DFT results

## AlAsSiS [P3m1], (0001) biaxial strain, ε_∥ = +1%, ε_⊥ = 0
HSE06+D3 results
mean distance to the nearest neighbour: 2.350 Å
shortest distance from Al to its first shell of neighbours: 2.322 Å
longest distance from Al to its first shell of neighbours: 2.422 Å

## Zn3As2 [P-3m1], on the lattice of Zn3Sb2
DFT (PBEsol) results
mean distance to the nearest neighbour: 2.670 Å
mean distance from the As site to its 7 nearest neighbours: 2.770 Å